{"formula": "V_O + H near the interface of a-Al₂O₃ on a-InGaZn₄O₇", "case": "0.7 angstroms inside the Al₂O₃ (amorphous) from interface 1", "xc": "r2SCAN", "remark": "one site in one model; one charge is only metastable; the passivant doesn't stay bonded at the defect; includes a wider rearrangement of the stack; its depth differs with its charge; the same calculation in HSE06 missed its lab check", "transition level above valence band of amorphous InGaZn4O7 (+3/+2) [eV]": 3.75, "transition level above valence band of amorphous InGaZn4O7 (+3/+1) [eV]": 1.98}
{"formula": "O vacancy decorated with H and F near the interface of amorphous HfO₂ on amorphous InGaZn₄O₇", "case": "0.6 angstroms inside the InGaZn₄O₇ (amorphous) from interface 1", "xc": "HISS", "remark": "one site in one model; one charge is only metastable; the glass itself may hold the carrier; the same calculation in HSE06 missed its lab check", "transition level above valence band of amorphous InGaZn4O7 (+2/0) [eV]": 3.75}